DFT results

K₂UAs₂O₉ (Pmmn, No. 59) by r2SCAN shifted to the HSE06 gap => static index of refraction (electronic only) 1.67, ion-clamped dielectric constant 2.80, refractive index at 589 nm 1.69, optical anisotropy Δn in the long-wavelength limit 0.070, 589 nm birefringence 0.068, νd 47
β-zinc(II) chloride (P2₁/c, No. 14) by r2SCAN+rVV10 shifted to the HSE06 gap => static index of refraction (electronic only) 1.76, ion-clamped dielectric constant 3.09, refractive index at 589 nm 1.78, optical anisotropy Δn in the long-wavelength limit 0.007, 589 nm birefringence 0.008, νd 43 [expt.: ZnCl2 (uniaxial): refractive index = 1.687 (at 589 nm, single value)]